First-principles data

CrTiTaO6 (space group P-31c, trigonal); r²SCAN+U; formation energy per atom: -2.91 eV per atom
Mn3Zr3S8 (space group R-3m, rhombohedral); r2SCAN meta-GGA; formation energy per atom: -1.50 eV per atom
BaPtSi (space group P2_13, cubic); r2SCAN meta-GGA; formation energy per atom: -1.08 eV per atom
Ba3TaAs3O (space group Pnma, orthorhombic); r²SCAN+rVV10; formation energy per atom: -1.70 eV per atom